First-principles data

| Compound | Space group | Method | Remark | Formation enthalpy [eV per atom] |
|---|---|---|---|---|
| ZrMn6AlInSn4 | P-6m2 | r²SCAN | - | -0.18 |
| La₂Ir₂RuNi | #12 | vdW-DF-C09 | doubtful: it includes the strain energy of another functional's geometry | -0.49 |
| Mo3WRh8 | Cm | r²SCAN | - | -0.25 |
| Pd₃AgCu₄In₄ | #156 | SevenNet-0 (machine-learned potential) | - | -0.17 |